Calculated properties

Compound; Space group; Case; Method; Remark; Result
amorphous Ga-Zn oxide (Ga:Zn = 5:1); -; "O atom (bonded to 3 Ga and 1 Zn; 3.66 Å from the defect) at an O vacancy with one H 2.4 Å away (charge -1; as H on metal; the missing O was bonded to 3 Ga; the metals nearest to the vacant site are Ga at 1.5 Å, Ga at 1.7 Å, Ga at 2.1 Å, Ga at 3.1 Å and Zn at 3.4 Å)"; LAK on r2SCAN geometries; "such values missed their lab check; a learned potential made the glass; metals trap two of the electrons; the sign means little, as η is near 1"; ¹⁷O NMR quadrupolar coupling parameter C_Q 1.26 MHz
quartz-type germanium dioxide; -; O vacancy complexed with an Al dopant on a Ge site (VO–AlGe), charge 0, spin 1/2, about C1 symmetry, nucleus: O with 2 Ge at 1.74 to 1.76 Å, 1.76 Å from the atom with the most spin; hybrid DFT (HSE06); -; l = 1 component of the spin population in the atom's PAW sphere 0.056 electrons
monoclinic hafnium oxide; P2₁/c; Ti dopant on a Hf site complexed with a Mg dopant on a Hf site (TiHf–MgHf), charge -1, spin 1/2, about C1 symmetry, nucleus: Hf with 7 O at 2.05 to 2.23 Å, 2.23 Å from the atom with the most spin; r2SCAN on HSE06 geometries; "this charge is never the stable one; the isotropic part lacks core polarization"; "Hf-177 isotropic HFCC -17.1 MHz; ¹⁷⁷Hf anisotropic hyperfine parameter b (A∥ = a + 2b) -0.47 MHz"
second reaction intermediate of aqueous-phase cleavage of Si(SiH₃)₂(OH)-SiH₃, a silicon cluster model, at the Si-Si bond by the OH⁻ anion; -; "no further explicit waters, etchant at 1 mol/L, associative path; at this point: with the bond broken and a new group on the center"; ωB97M-V/SMD//B3LYP-D4; -; "IAO-derived charge of the silicon center 1.06 e; IAO charge on the leaving Si -0.27 e"
amorphous In-Ga-Zn oxide (In:Ga:Zn = 3:1:2); -; "O atom (bonded to 3 In and 1 Ga; 3.86 Å from the defect) at an O vacancy (charge 0; the missing O was bonded to 1 In and 2 Zn; nearest metals Zn at 1.7 Å, Zn at 1.8 Å, In at 1.8 Å, In at 3.2 Å and Ga at 3.5 Å)"; HSE06 on r2SCAN geometries; "such values missed their lab check; a learned potential made the glass"; ¹⁷O NMR quadrupolar coupling parameter C_Q -2.60 MHz
gaseous P(iPr)3; -; name: triisopropylphosphine; ωB97M-V without VV10//ωB97X-D3(BJ); not checked against measurements; mean static electronic polarizability volume α′ 20.8 Å3
reaction Ir(CO)2* → Ir(CO)* + CO* on Si-terminated IrSi(011) (axes b < a < c) precovered with 15.3 Si per nm²; -; lateral cell area: 1.57 nm²; RPBE//rev-vdW-DF2; "the barrier may be too high, as the path starts above the reactants' lowest state; the surface itself rearranges; the layer is metastable; the clean surface was searched harder than the layer"; change in transition-state energy from the clean surface, with both energies relative to the gas -0.55 eV
the aqueous cleavage of the B-O bond of B(OH)2-OSi(OH)3 (a cluster model of borosilicate glass) by OH⁻; -; no further explicit waters, etchant at 1 mol/L, associative path; ωB97M-V/SMD//B3LYP-D4; "this method missed its lab check; the change with temperature is unreliable; with so few waters the barrier may be far off"; "Gibbs free energy barrier at 80 °C (largest rise from the reactants or any preceding minimum) 53.4 kJ/mol; common logarithm of the transition-state theory (TST) rate per bond per second in 1 molar etchant at 80 °C 5.0"